{"compound": "zinc-blende aluminium phosphide", "space_group": "F-43m, #216", "system": "W replacing Al (W(Al)), 1/27 substitution", "method": "GGA-PBEsol", "remark": "doubtful: the moment doesn't fit the electron count, so bands are partly filled on this k-mesh", "total spin magnetic moment of the cell [μB]": 1.75, "largest on-site spin moment [μB]": 0.728}
{"compound": "chalcopyrite silver indium ditelluride", "system": "Bi replacing Te (Bi(Te)), 1/16 substitution", "method": "HISS", "total spin magnetic moment of the cell [μB]": 1, "largest on-site spin moment [μB]": 0.331}
{"compound": "CuTiO3", "space_group": "P-1", "system": "F substituting for O (site 3 of 3), 1 in 18", "method": "N12", "remark": "doubtful", "total spin magnetic moment of the cell [μB]": 0.308, "largest on-site spin moment [μB]": 0.470}
{"compound": "strontium trisulfide (SrS3)", "space_group": "Aea2, #41", "system": "Lu replacing Sr (Lu(Sr)), dopant: Lu, 25%", "method": "GGA-PBEsol", "remark": "doubtful: the moment doesn't fit the electron count, so bands are partly filled on this k-mesh", "total spin magnetic moment of the cell [μB]": 0.749, "largest on-site spin moment [μB]": 0.165}
{"compound": "CdCo2F6", "space_group": "P-31m, #162", "system": "Ga replacing Co (Ga(Co)), 1/6 substitution", "method": "r2SCAN+rVV10", "total spin magnetic moment of the cell [μB]": 14.07, "largest on-site spin moment [μB]": 2.615}
{"compound": "ordered Sr0.75Ca0.25F2", "space_group": "I4/mmm, #139", "system": "neutral Sr vacancy (V(Sr)) (site 2 of 2), 48-atom simulation cell", "method": "GGA-PBEsol", "total spin magnetic moment of the cell [μB]": 2, "largest on-site spin moment [μB]": 0.178}
{"compound": "delafossite CuAlO2", "space_group": "R-3m", "system": "Bi substituting for Cu, 1 in 13", "method": "WC", "total spin magnetic moment of the cell [μB]": 1.999, "largest on-site spin moment [μB]": 0.491}
{"compound": "D022 VPd3", "space_group": "I4/mmm", "system": "Au substituting for Pd (site 1 of 2), 1 in 24", "method": "r²SCAN", "remark": "doubtful", "total spin magnetic moment of the cell [μB]": 9.357}
{"compound": "LiBaBO3", "space_group": "P21/c", "system": "Zn substituting for B, 1 in 8", "method": "PBEsol+SOC", "total spin magnetic moment of the cell [μB]": 0.998, "largest on-site spin moment [μB]": 0.270, "maximum absolute site-resolved orbital moment m_orb [μB]": 0.008}
{"compound": "Ni2AlO4", "space_group": "I4_1/amd, #141", "system": "neutral Ni vacancy (V(Ni)), 28-atom simulation cell", "method": "HISS", "total spin magnetic moment of the cell [μB]": 8, "largest on-site spin moment [μB]": 1.755}
{"compound": "pseudobrookite-type ferrous dititanate", "system": "P replacing O (P(O)) (next to 1 Fe and 3 Ti), 1/30 substitution", "method": "r²SCAN", "total spin magnetic moment of the cell [μB]": 25, "largest on-site spin moment [μB]": 3.710}
{"compound": "YCd2BiO6", "space_group": "R3, #146", "system": "neutral Cd vacancy (V(Cd)) (site 1 of 2), 40-atom simulation cell", "method": "mBJ", "total spin magnetic moment of the cell [μB]": 2, "largest on-site spin moment [μB]": 0.433}
{"compound": "Ca2BN2F", "space_group": "Pnma", "system": "Ni substituting for B, 1 in 8", "method": "r²SCAN", "total spin magnetic moment of the cell [μB]": 1, "largest on-site spin moment [μB]": 0.582}
{"compound": "In2Al5As6Sb", "space_group": "R3m, #160", "system": "Si replacing As (Si(As)) (site 3 of 6), dopant: Si, 16.7%", "method": "r²SCAN", "remark": "doubtful", "total spin magnetic moment of the cell [μB]": 0.101, "largest on-site spin moment [μB]": 0.059}
{"compound": "HfVBr6", "space_group": "P-31m", "system": "neutral Li interstitial, 24-atom cell", "method": "DFT-LDA", "total spin magnetic moment of the cell [μB]": 8, "largest on-site spin moment [μB]": 2.232}
{"compound": "CdZn3Sn2O8", "space_group": "R-3m", "system": "neutral Sn vacancy, 28-atom cell", "method": "GGA-PBEsol", "total spin magnetic moment of the cell [μB]": 4, "largest on-site spin moment [μB]": 0.702}